Relaxed structures from a DFT study of CH adsorbed on Ir(111) precovered with 5.8 N per nm²

They can include metastable forms and reference structures, such as a clean host or a free molecule. Learned potentials proposed many of the starting structures, and made any amorphous part.

A slab (CHIr96N6), relaxed in rev-vdW-DF2 with the first 64 atoms held:
104
Lattice="10.9144 0 0 -5.4572 9.4522 0 0 0 27.5" pbc="T T F"
Ir 1.364 0.788 6
Ir 4.093 0.788 6
Ir 6.822 0.788 6
Ir 9.55 0.788 6
Ir 0 3.151 6
Ir 2.729 3.151 6
Ir 5.457 3.151 6
Ir 8.186 3.151 6
Ir -1.364 5.514 6
Ir 1.364 5.514 6
Ir 4.093 5.514 6
Ir 6.822 5.514 6
Ir -2.729 7.877 6
Ir 0 7.877 6
Ir 2.729 7.877 6
Ir 5.457 7.877 6
Ir 0 0 8.228
Ir 2.729 0 8.228
Ir 5.457 0 8.228
Ir 8.186 0 8.228
Ir -1.364 2.363 8.228
Ir 1.364 2.363 8.228
Ir 4.093 2.363 8.228
Ir 6.822 2.363 8.228
Ir -2.729 4.726 8.228
Ir 0 4.726 8.228
Ir 2.729 4.726 8.228
Ir 5.457 4.726 8.228
Ir -4.093 7.089 8.228
Ir -1.364 7.089 8.228
Ir 1.364 7.089 8.228
Ir 4.093 7.089 8.228
Ir 0 1.575 10.456
Ir 2.729 1.575 10.456
Ir 5.457 1.575 10.456
Ir 8.186 1.575 10.456
Ir -1.364 3.938 10.456
Ir 1.364 3.938 10.456
Ir 4.093 3.938 10.456
Ir 6.822 3.938 10.456
Ir -2.729 6.301 10.456
Ir 0 6.301 10.456
Ir 2.729 6.301 10.456
Ir 5.457 6.301 10.456
Ir -4.093 8.665 10.456
Ir -1.364 8.665 10.456
Ir 1.364 8.665 10.456
Ir 4.093 8.665 10.456
Ir 1.364 0.788 12.684
Ir 4.093 0.788 12.684
Ir 6.822 0.788 12.684
Ir 9.55 0.788 12.684
Ir 0 3.151 12.684
Ir 2.729 3.151 12.684
Ir 5.457 3.151 12.684
Ir 8.186 3.151 12.684
Ir -1.364 5.514 12.684
Ir 1.364 5.514 12.684
Ir 4.093 5.514 12.684
Ir 6.822 5.514 12.684
Ir -2.729 7.877 12.684
Ir 0 7.877 12.684
Ir 2.729 7.877 12.684
Ir 5.457 7.877 12.684
Ir 9.551 2.353 14.845
Ir -1.361 7.093 14.839
Ir 8.189 0.004 14.855
Ir 10.908 0.008 14.905
Ir 1.382 2.366 14.925
Ir 4.102 2.36 14.903
Ir 6.826 2.364 14.926
Ir 0.002 4.721 14.909
Ir 2.735 4.721 14.851
Ir 5.455 4.722 14.864
Ir 8.189 4.715 14.907
Ir -4.079 7.095 14.903
Ir 1.366 7.095 14.907
Ir 4.095 7.076 14.908
Ir -2.728 9.448 14.86
Ir -0.01 9.443 14.927
Ir 0.034 1.587 17.14
Ir 5.473 1.55 17.143
Ir -1.345 3.938 17.139
Ir 1.359 3.946 17.145
Ir 6.863 3.951 17.141
Ir -2.713 6.259 17.139
Ir 0.023 6.28 17.137
Ir 2.711 6.308 17.146
Ir 1.362 8.642 17.139
Ir 2.712 1.551 17.225
Ir 5.512 6.354 17.156
Ir 4.124 8.598 17.165
Ir -4.149 8.658 17.157
Ir 8.155 1.576 17.254
Ir 4.113 3.933 17.291
Ir -1.337 8.65 17.254
N -1.271 2.401 18.32
N -1.355 6.952 18.327
N 2.737 9.329 18.324
N 2.592 4.82 18.368
N 5.624 4.834 18.353
N -2.845 9.382 18.379
C 4.17 2.266 18.453
H 4.167 2.229 19.549

A slab (CHIr96N6), relaxed in rev-vdW-DF2 with the first 64 atoms held:
104
Lattice="10.9144 0 0 -5.4572 9.4522 0 0 0 27.5" pbc="T T F"
Ir 1.364 0.788 6
Ir 4.093 0.788 6
Ir 6.822 0.788 6
Ir 9.55 0.788 6
Ir 0 3.151 6
Ir 2.729 3.151 6
Ir 5.457 3.151 6
Ir 8.186 3.151 6
Ir -1.364 5.514 6
Ir 1.364 5.514 6
Ir 4.093 5.514 6
Ir 6.822 5.514 6
Ir -2.729 7.877 6
Ir 0 7.877 6
Ir 2.729 7.877 6
Ir 5.457 7.877 6
Ir 0 0 8.228
Ir 2.729 0 8.228
Ir 5.457 0 8.228
Ir 8.186 0 8.228
Ir -1.364 2.363 8.228
Ir 1.364 2.363 8.228
Ir 4.093 2.363 8.228
Ir 6.822 2.363 8.228
Ir -2.729 4.726 8.228
Ir 0 4.726 8.228
Ir 2.729 4.726 8.228
Ir 5.457 4.726 8.228
Ir -4.093 7.089 8.228
Ir -1.364 7.089 8.228
Ir 1.364 7.089 8.228
Ir 4.093 7.089 8.228
Ir 0 1.575 10.456
Ir 2.729 1.575 10.456
Ir 5.457 1.575 10.456
Ir 8.186 1.575 10.456
Ir -1.364 3.938 10.456
Ir 1.364 3.938 10.456
Ir 4.093 3.938 10.456
Ir 6.822 3.938 10.456
Ir -2.729 6.301 10.456
Ir 0 6.301 10.456
Ir 2.729 6.301 10.456
Ir 5.457 6.301 10.456
Ir -4.093 8.665 10.456
Ir -1.364 8.665 10.456
Ir 1.364 8.665 10.456
Ir 4.093 8.665 10.456
Ir 1.364 0.788 12.684
Ir 4.093 0.788 12.684
Ir 6.822 0.788 12.684
Ir 9.55 0.788 12.684
Ir 0 3.151 12.684
Ir 2.729 3.151 12.684
Ir 5.457 3.151 12.684
Ir 8.186 3.151 12.684
Ir -1.364 5.514 12.684
Ir 1.364 5.514 12.684
Ir 4.093 5.514 12.684
Ir 6.822 5.514 12.684
Ir -2.729 7.877 12.684
Ir 0 7.877 12.684
Ir 2.729 7.877 12.684
Ir 5.457 7.877 12.684
Ir 0.006 0.001 14.843
Ir 6.828 2.368 14.842
Ir 1.367 2.349 14.91
Ir -1.365 2.377 14.925
Ir 4.108 2.354 14.891
Ir -2.725 4.73 14.864
Ir 0.007 4.727 14.871
Ir 2.722 4.734 14.892
Ir 5.465 4.719 14.908
Ir -4.08 7.098 14.918
Ir -1.356 7.077 14.926
Ir 1.361 7.085 14.851
Ir 4.105 7.087 14.916
Ir -0.005 9.448 14.909
Ir 2.731 9.447 14.905
Ir -2.732 9.451 14.852
Ir 8.181 1.542 17.137
Ir -0.009 1.591 17.137
Ir 5.451 1.558 17.132
Ir -2.731 6.318 17.139
Ir -1.348 8.655 17.13
Ir 1.381 8.669 17.139
Ir 4.092 8.695 17.144
Ir 2.784 1.645 17.158
Ir -1.351 3.917 17.225
Ir 1.391 3.873 17.161
Ir 6.806 3.94 17.224
Ir 4.054 3.958 17.174
Ir 0.032 6.325 17.248
Ir 5.447 6.27 17.164
Ir -4.091 8.614 17.243
Ir 2.794 6.321 17.275
N 2.821 0.069 18.299
N 10.838 0.063 18.33
N 6.817 2.253 18.318
N 0.102 4.651 18.354
N -2.749 4.829 18.355
N 1.414 7.199 18.392
C 4.179 5.471 18.493
H 4.193 5.46 19.589

A slab (CHIr96N6), relaxed in rev-vdW-DF2 with the first 64 atoms held:
104
Lattice="10.9144 0 0 -5.4572 9.4522 0 0 0 27.5" pbc="T T F"
Ir 1.364 0.788 6
Ir 4.093 0.788 6
Ir 6.822 0.788 6
Ir 9.55 0.788 6
Ir 0 3.151 6
Ir 2.729 3.151 6
Ir 5.457 3.151 6
Ir 8.186 3.151 6
Ir -1.364 5.514 6
Ir 1.364 5.514 6
Ir 4.093 5.514 6
Ir 6.822 5.514 6
Ir -2.729 7.877 6
Ir 0 7.877 6
Ir 2.729 7.877 6
Ir 5.457 7.877 6
Ir 0 0 8.228
Ir 2.729 0 8.228
Ir 5.457 0 8.228
Ir 8.186 0 8.228
Ir -1.364 2.363 8.228
Ir 1.364 2.363 8.228
Ir 4.093 2.363 8.228
Ir 6.822 2.363 8.228
Ir -2.729 4.726 8.228
Ir 0 4.726 8.228
Ir 2.729 4.726 8.228
Ir 5.457 4.726 8.228
Ir -4.093 7.089 8.228
Ir -1.364 7.089 8.228
Ir 1.364 7.089 8.228
Ir 4.093 7.089 8.228
Ir 0 1.575 10.456
Ir 2.729 1.575 10.456
Ir 5.457 1.575 10.456
Ir 8.186 1.575 10.456
Ir -1.364 3.938 10.456
Ir 1.364 3.938 10.456
Ir 4.093 3.938 10.456
Ir 6.822 3.938 10.456
Ir -2.729 6.301 10.456
Ir 0 6.301 10.456
Ir 2.729 6.301 10.456
Ir 5.457 6.301 10.456
Ir -4.093 8.665 10.456
Ir -1.364 8.665 10.456
Ir 1.364 8.665 10.456
Ir 4.093 8.665 10.456
Ir 1.364 0.788 12.684
Ir 4.093 0.788 12.684
Ir 6.822 0.788 12.684
Ir 9.55 0.788 12.684
Ir 0 3.151 12.684
Ir 2.729 3.151 12.684
Ir 5.457 3.151 12.684
Ir 8.186 3.151 12.684
Ir -1.364 5.514 12.684
Ir 1.364 5.514 12.684
Ir 4.093 5.514 12.684
Ir 6.822 5.514 12.684
Ir -2.729 7.877 12.684
Ir 0 7.877 12.684
Ir 2.729 7.877 12.684
Ir 5.457 7.877 12.684
Ir 5.453 0.006 14.837
Ir 4.102 7.086 14.844
Ir 2.741 0.004 14.912
Ir -1.362 2.365 14.889
Ir 1.362 2.371 14.9
Ir 4.095 2.36 14.853
Ir 6.822 2.362 14.935
Ir -0.004 4.72 14.852
Ir 2.739 4.725 14.911
Ir 5.467 4.738 14.936
Ir 8.185 4.723 14.875
Ir -4.091 7.091 14.867
Ir -1.369 7.073 14.924
Ir 1.365 7.09 14.912
Ir 2.725 9.447 14.892
Ir 5.457 9.435 14.892
Ir 8.206 1.523 17.141
Ir 4.107 3.945 17.139
Ir 6.831 3.933 17.144
Ir 1.407 3.954 17.136
Ir 0.035 6.304 17.144
Ir 2.723 6.295 17.144
Ir -1.351 8.632 17.133
Ir 1.371 8.659 17.132
Ir 4.068 8.682 17.145
Ir 0.031 1.502 17.159
Ir 2.667 1.578 17.17
Ir -2.703 6.32 17.231
Ir 5.445 6.29 17.241
Ir -4.05 8.729 17.157
Ir 5.505 1.603 17.251
Ir -1.331 3.895 17.293
N 3.997 2.405 18.319
N -4.084 7.217 18.349
N 3.993 7.162 18.331
N 0 9.35 18.323
C 9.569 2.174 18.442
N 8.071 4.691 18.395
N 0.171 4.808 18.361
H 9.558 2.171 19.539
